DFT results

In4GaAlAs6 [P3m1] by PET-OMAD-S+D3(BJ) (machine-learned potential) => E_f -0.16 eV/atom
HfTi2C3 [P-3m1] by optPBE-vdW => E_f -0.72 eV/atom
TlSiS3 [P-31m] by rev-vdW-DF2 => E_f -0.47 eV/atom
Nb2W3C2N3 [P3m1] by SOGGA11 => E_f -0.63 eV/atom
Ba4SeTe3 [Pmmm] by MACE-MPA-0 (machine-learned potential) => E_f -1.86 eV/atom
Au2GaBS4 [I-4] by RPA@r²SCAN => E_f -0.36 eV/atom
W3Rh [Fm-3m] by LDA => E_f 0.24 eV/atom
Ca2AgIn [P4/mmm] by HSE06 => E_f -0.37 eV/atom
Y2ZnAl [Imm2] by LDA (remark: doubtful: it includes the strain energy of another functional's geometry) => E_f -0.33 eV/atom
Y2S2Te [P-3m1] by PET-OMat-S (machine-learned potential) => E_f -1.87 eV/atom
NaOsO3 [R-3c] by HSE06 => E_f -1.25 eV/atom
VWCuPt [Pmmm] by r2SCAN => E_f -0.08 eV/atom
HgZn4SSe4 [R3m] by MACE-MPA-0 (machine-learned potential) => E_f -0.61 eV/atom
Cu2Ga2Se3Te [C2] by PET-MAD-S 1.6+D3(BJ) (machine-learned potential) => E_f -0.49 eV/atom
AgCuSn [Imm2] by OFR2 (remark: doubtful: it includes the strain energy of another functional's geometry) => E_f 0.13 eV/atom
BaAlGaSn2 [I-4m2] by PET-MAD-S 1.6 (machine-learned potential) (remark: doubtful: it relaxed to a cell whose proportions differ from the given one's by over 8%) => E_f -0.36 eV/atom
BeAg2SiS4 [I-4] by r²SCAN+SOC => E_f -0.68 eV/atom
NiSnGe [F-43m] by PET-OMat-S (machine-learned potential) => E_f -0.14 eV/atom
Mg2Si2P3Bi [C2] by r2SCAN => E_f -0.32 eV/atom
RbNaIn2Si2 [P4mm] by r²SCAN+SOC => E_f -0.01 eV/atom
AlIn3S6 [Cm] by HSE06 => E_f -0.79 eV/atom
RuCd2 [P4/mmm] by MACE-MPA-0 (machine-learned potential) => E_f 0.27 eV/atom
Li2RaSiS4 [I-42m] by r²SCAN+D3(BJ) => E_f -1.64 eV/atom
CsMgAgSe2 [Cmme] by optPBE-vdW => E_f -1.04 eV/atom
FrPbF3 [R3c] by PBEsol => E_f -2.46 eV/atom
Pd2Al3Sn [Pn-3m] by MS2 (remark: doubtful: it includes the strain energy of another functional's geometry) => E_f -0.55 eV/atom
HfPt2Se3Te3 [P3m1] by HSE06+D3(BJ) => E_f -0.63 eV/atom
Al3BN2P2 [P-4m2] by r2SCAN => E_f -0.88 eV/atom
BiInSb2Te6 [R3m] by rVV10 => E_f -0.17 eV/atom
Be4Se3S [Amm2] by r²SCAN-L => E_f -0.89 eV/atom
cubic perovskite CsVF3 by r²SCAN+D3(BJ) => E_f -3.08 eV/atom
Mg2CdZnSe4 [P-42m] by r²SCAN+D3(BJ)-ATM => E_f -1.11 eV/atom